First-principles data

Task: estimate the r²SCAN result for Ta incorporated on the Y sublattice (Ta_Y) in orthorhombic InPd4Y2Ge3 (space group C222) (1-in-6 replacement).
Answer: substitution energy 3.32 eV